With PBEsol on rescaled r²SCAN geometries, we obtain for a free-standing 1.17 nm thick (110) film of Au (Fm-3m) (8 atomic layers) (remark: not checked against measurements) an excess energy over the bulk crystal (0 K) of 0.227 eV/atom and an excess energy per nominal surface area (0 K) of 1.23 J/m².